DFT results

Li2SnP2O7 [#2] was studied in DFT-r2SCAN, where its average Bader volume of Li equals 3.3 Å^3, its average Bader volume of Sn equals 20.9 Å^3, its average Bader volume of P equals 2.8 Å^3 and its average Bader volume of O equals 16.5 Å^3.

Y2ScAu [#44] was studied in DFT-r2SCAN, where its average Bader volume of Y equals 21.1 Å^3, its average Bader volume of Sc equals 19.8 Å^3 and its average Bader volume of Au equals 37.5 Å^3.

Within DFT-r2SCAN, HfPd9Ga2 [#123] is found to have an average Bader volume of Hf of 12.1 Å^3, an average Bader volume of Pd of 16.0 Å^3 and an average Bader volume of Ga of 12.2 Å^3.

Within DFT-r2SCAN, YB2C2 [#140] is found to have an average Bader volume of Y of 13.6 Å^3, an average Bader volume of B of 3.7 Å^3 and an average Bader volume of C of 15.1 Å^3.

rhombohedral molybdenum diboride was studied in DFT-r2SCAN, where its average Bader volume of Mo equals 12.1 Å^3 and its average Bader volume of B equals 7.6 Å^3.

Within DFT-r2SCAN, Mg3Sc4Se8 [C2/m] is found to have an average Bader volume of Mg of 6.0 Å^3, an average Bader volume of Sc of 11.2 Å^3 and an average Bader volume of Se of 32.7 Å^3.

Within r2SCAN+U, CoPtSbO6 [#102] is found to have an average Bader volume of Co of 7.6 Å^3, an average Bader volume of Pt of 12.3 Å^3, an average Bader volume of Sb of 9.2 Å^3 and an average Bader volume of O of 11.4 Å^3.

Within DFT-r2SCAN, La4C5 [#55] is found to have an average Bader volume of La of 23.6 Å^3 and an average Bader volume of C of 16.9 Å^3.